First-principles data

| Formula | Space group | System | Theory | Remark | Result | measured |
|---|---|---|---|---|---|---|
| rhombohedral Ca₃ScRhO₆ | R3̄c, no. 167 | 600 K | r2SCAN | - | phonon thermal conductivity in the a direction inside one 100 nm grain 1.9 W/m·K; intragrain lattice thermal conductivity along b for a grain size of 100 nm 1.9 W/m·K; phonon thermal conductivity in the c direction inside one 100 nm grain 3.7 W/m·K | - |
| triclinic Ag₃(CO₃)₂ | P1̄, no. 2 | 300 K | r2SCAN+rVV10 | - | median heat-carrier speed in the least thermally conductive direction 1.0 km/s; median phonon lifetime (heat-carrying modes, minimum-κ direction) 4.0 ps | - |
| tetragonal AgAlGeO₄ | I4̄, no. 82 | negative charge carriers (e⁻) | r2SCAN+SOC | - | absolute Seebeck coefficient S(T = 300 K) at doping level N = 1e+18 cm⁻³ -377 μV K⁻¹; absolute Seebeck coefficient S(T = 300 K) at doping level N = 1e+19 cm⁻³ -189 μV K⁻¹; absolute Seebeck coefficient S(T = 300 K) at doping level N = 1e+20 cm⁻³ -57 μV K⁻¹ | - |
| monoclinic Sr₂ScNbO₆ | C2/m, no. 12 | - | HSE06 | - | electronic contribution to the dielectric constant 4.22; index of refraction 2.05; optical anisotropy Δn 0.012; below-bandgap Fresnel reflectance 0.119; high-frequency polarizability α_∞ 16.2 Å³ per formula unit | - |
| tetragonal indium monotelluride | I4/mcm, no. 140 | mobile holes (h⁺) | r2SCAN+SOC | The undoped crystal's own electrons and holes change the coefficient by 10 μV/K or more up to 10¹⁹ per cm³ at 300 K, up to 10²⁰ at 600 K and up to 10²⁰ at 900 K, and the second set's often at heavier doping and lower temperature too. Those values, of which some even have their sign reversed, hang on the overlap, and on giving electrons and holes the same relaxation time. r2SCAN can close a real gap. HSE06 gives these bands a gap of 0.15 eV | absolute Seebeck coefficient S(T = 300 K) at doping level N = 1e+18 cm⁻³ -48 μV K⁻¹; absolute Seebeck coefficient S(T = 300 K) at doping level N = 1e+19 cm⁻³ -6 μV K⁻¹; absolute Seebeck coefficient S(T = 300 K) at doping level N = 1e+20 cm⁻³ 52 μV K⁻¹ | - |
| orthorhombic HgZn₃Se₄ | Pmn2₁, no. 31 | - | r2SCAN+rVV10 and r2SCAN | - | longitudinal piezoelectric e constant maximised over direction 0.16 C m⁻²; maximum longitudinal piezoelectric strain constant 2.6 pC/N; largest shear piezoelectric modulus d 5.8 pC/N; absolute hydrostatic piezoelectric constant d_h 1.0 pC/N; maximum longitudinal piezoelectric voltage coefficient 25.6 mV m/N; square of the maximum thickness-mode electromechanical coupling factor 0.2 % | - |
| orthorhombic Ba₂MgS₃ | Pnma, no. 62 | - | r2SCAN+rVV10 | - | d_NN(Mg–S) 2.43 Å; d_NN(Ba–S) 3.10 Å | - |
| monoclinic Cd₂As₃I | C2/c, no. 15 | mobile holes (h⁺) | r2SCAN+SOC | The undoped crystal's own electrons and holes change the coefficient by 10 μV/K or more up to 10¹⁸ per cm³ at 900 K, and the second set's often at heavier doping and lower temperature too. Those values hang on the gap, and on giving electrons and holes the same relaxation time. r2SCAN usually makes a gap too narrow. HSE06 gives these bands a gap of 1.44 eV | (S²σ/τ)_max at T = 300 K subject to abs(S) ≥ 100 μV/K 12 ×10¹⁰ W/(m K² s) | - |
| rhombohedral La₃RhO₆ | R3̄, no. 148 | mobile holes (h⁺) | HSE06+SOC | The holes are so heavy that they may hop rather than move in bands, which the calculation assumes | maximum power factor divided by relaxation time at 300 K 2.0 ×10¹⁰ W/(m K² s); maximum power factor divided by relaxation time at 600 K 1.6 ×10¹⁰ W/(m K² s); maximum power factor divided by relaxation time at 900 K 1.9 ×10¹⁰ W/(m K² s) | - |
| ZrSeS | P21/m | at 300 K | r2SCAN+rVV10 | - | median heat-carrier speed in the least thermally conductive direction 1.6 km/s; median phonon lifetime (heat-carrying modes, minimum-κ direction) 57 ps | - |
| tetragonal hafnium silicon selenide | P4/nmm, no. 129 | - | r2SCAN+SOC | The undoped crystal's own electrons and holes change the coefficient by 10 μV/K or more up to 10²¹ per cm³ at 300 K, up to 10²¹ at 600 K and up to 10²¹ at 900 K, and the second set's often at heavier doping and lower temperature too. Those values, of which some even have their sign reversed, hang on the overlap, and on giving electrons and holes the same relaxation time. r2SCAN can close a real gap. HSE06 gives these bands no gap | thermopower S (undoped, T = 300 K) -4 μV K⁻¹; thermopower S (undoped, T = 600 K) -5 μV K⁻¹; thermopower S (undoped, T = 900 K) -2 μV K⁻¹ | - |
| hexagonal Na₆CoSe₄ | P6₃mc, no. 186 | 300 K | r2SCAN | - | phonon thermal conductivity along the a axis 1.0 W/m·K; lattice contribution to the b-axis thermal conductivity 1.0 W/m·K; κ_L,c 1.1 W/m·K | - |
| orthorhombic neodymium sesquitelluride | Pnma, no. 62 | - | r2SCAN+rVV10 | may be too low, without LO-TO splitting | phonon cutoff frequency 166 cm^-1 | - |
| cubic perovskite NdAlO3 | Pm-3m | - | r2SCAN | - | static ε_r 46 | NdAlO3 (rhombohedral, R-3c): static permittivity 22.5 (microwave frequencies) |
| tetragonal In₃AlSb₄ | I4̄2m, no. 121 | mobile holes (h⁺) | r2SCAN+SOC | The undoped crystal's own electrons and holes change the coefficient by 10 μV/K or more up to 10¹⁸ per cm³ at 600 K and up to 10¹⁹ at 900 K, and the second set's often at heavier doping and lower temperature too. Those values, of which some even have their sign reversed, hang on the gap, and on giving electrons and holes the same relaxation time. r2SCAN usually makes a gap too narrow. HSE06 gives these bands a gap of 0.64 eV | maximum power factor divided by relaxation time at 300 K 4.6 ×10¹⁰ W/(m K² s); maximum power factor divided by relaxation time at 600 K 14 ×10¹⁰ W/(m K² s); maximum power factor divided by relaxation time at 900 K 31 ×10¹⁰ W/(m K² s) | - |
| cubic Ba₂FeScO₆ | Fm3̄m, no. 225 | 300 K | r2SCAN+U | - | lattice thermal conductivity κ_L 8.4 W/m·K; isotopically pure lattice thermal conductivity 8.5 W/m·K; lattice thermal conductivity κ_L for 100 nm grains 5.4 W/m·K; lattice thermal diffusivity 3.2 mm²/s; C_V per unit volume 2.65 MJ/(m³ K); heat-capacity-weighted phonon–phonon linewidth in per cent of frequency 1.6 | - |
| monoclinic TiGe₂O₆ | C2/c, no. 15 | - | r2SCAN | - | ΔH_f -2.3 eV/atom | - |
| monoclinic NaZr₂TiF₁₁ | C2/m, no. 12 | - | r2SCAN+U | - | V/N 15 A^3/atom | - |
| C4H3Cl4O4Rb | P-1 | - | r2SCAN+rVV10 and r2SCAN | - | frequency of the strongest IR mode 2001 cm^-1; maximum IR mode intensity 4341 km/mol; total infrared intensity 10319 km/mol; maximum polar LO phonon wavenumber 3134 cm^-1 | - |
| Cu6ZnGa | P-6m2 | - | r2SCAN | - | plasma frequency ω_p 7.8 eV; Fermi-surface rms of the electron group velocity 1.01 ×10⁶ m/s; N(E_F) for both spins 0.27 per eV per atom; electron-phonon coupling strength 0.24; λ_tr 0.24; energy below which phonons contribute 50% of the transport coupling constant λ_tr 16 meV | - |
| rhombohedral Sr₆YGa(BO₃)₆ | R3̄, no. 148 | negative charge carriers (e⁻) | HSE06+SOC | - | absolute Seebeck coefficient S(T = 300 K) at doping level N = 1e+18 cm⁻³ -408 μV K⁻¹; absolute Seebeck coefficient S(T = 300 K) at doping level N = 1e+19 cm⁻³ -217 μV K⁻¹; absolute Seebeck coefficient S(T = 300 K) at doping level N = 1e+20 cm⁻³ -71 μV K⁻¹ | - |
| hexagonal TiAuAl | P6₃/mmc, no. 194 | - | r2SCAN | - | phonon free energy F_ph(50 K) 34 meV atom⁻¹; phonon free energy F_ph(100 K) 30 meV atom⁻¹; phonon free energy F_ph(200 K) 11 meV atom⁻¹; phonon free energy F_ph(298 K) -19 meV atom⁻¹; phonon free energy F_ph(600 K) -151 meV atom⁻¹; phonon free energy F_ph(1000 K) -385 meV atom⁻¹ | - |
| cubic Ba₂ZrGeO₆ | Fm3̄m, no. 225 | mobile holes (h⁺) | r2SCAN+SOC | - | absolute Seebeck coefficient S(T = 900 K) at doping level N = 1e+18 cm⁻³ 850 μV K⁻¹; absolute Seebeck coefficient S(T = 900 K) at doping level N = 1e+19 cm⁻³ 652 μV K⁻¹; absolute Seebeck coefficient S(T = 900 K) at doping level N = 1e+20 cm⁻³ 454 μV K⁻¹; absolute Seebeck coefficient S(T = 900 K) at doping level N = 1e+21 cm⁻³ 256 μV K⁻¹ | - |
| tetragonal In₃GaTe₄ | I4̄2m, no. 121 | - | r2SCAN+rVV10 | has imaginary modes; without LO-TO splitting | ω_max(Γ) 208 cm^-1 | - |
| orthorhombic HfTi₂N | Cmmm, no. 65 | - | r2SCAN | - | phonon cutoff frequency 649 cm^-1; DOS-weighted average phonon frequency ω_av 297 cm^-1; Θ_D from the first moment of the phonon DOS 570 K; largest phonon DOS gap 94 cm^-1; zero-point energy (ZPE) 55.3 meV atom⁻¹; c_V(298 K) 0.285 J g⁻¹ K⁻¹ | - |
| Ga5O7(OH) | P63mc | electrons | r2SCAN+SOC | - | maximum power factor divided by relaxation time at 300 K 2.2 ×10¹⁰ W/(m K² s); maximum power factor divided by relaxation time at 600 K 6.0 ×10¹⁰ W/(m K² s); maximum power factor divided by relaxation time at 900 K 11 ×10¹⁰ W/(m K² s) | - |
| SrCoOSe | P63mc | at 300 K | r2SCAN | - | frequency below which phonons contribute 50% of κ_L 70 cm^-1; frequency below which phonons contribute 90% of κ_L 137 cm^-1 | - |
| tetragonal digallium tritelluride | I4₁md, no. 109 | - | r2SCAN | - | refractive index for light polarized perpendicular to the c axis 2.727; refractive index for polarisation parallel to the c-axis 2.612 | - |
| W3MoS8 | P-6m2 | holes | HSE06+SOC | - | absolute Seebeck coefficient S(T = 300 K) at doping level N = 1e+18 cm⁻³ 434 μV K⁻¹; absolute Seebeck coefficient S(T = 300 K) at doping level N = 1e+19 cm⁻³ 240 μV K⁻¹; absolute Seebeck coefficient S(T = 300 K) at doping level N = 1e+20 cm⁻³ 81 μV K⁻¹; absolute Seebeck coefficient S(T = 300 K) at doping level N = 1e+21 cm⁻³ 38 μV K⁻¹ | - |
| orthorhombic TbBS₃ | Pna2₁, no. 33 | - | r2SCAN | - | average LO phonon energy 30 meV | - |
| rhombohedral octalithium stannate | R3̄, no. 148 | - | r2SCAN | - | phonon cutoff frequency 766 cm^-1; frequency of the uppermost LO branch as q → 0 766 cm^-1; DOS-weighted average phonon frequency ω_av 413 cm^-1; Θ_D from the first moment of the phonon DOS 793 K; largest phonon DOS gap 20 cm^-1; zero-point energy (ZPE) 76.9 meV atom⁻¹ | - |
| β-zirconium oxyphosphate | - | - | r2SCAN | - | temperature derivative of the conduction band minimum energy at 300 K without thermal expansion -0.09 meV/K; ZPR_c at fixed lattice constants -296 meV; electron–phonon renormalisation of the conduction band minimum at 300 K with fixed lattice parameters -301 meV | - |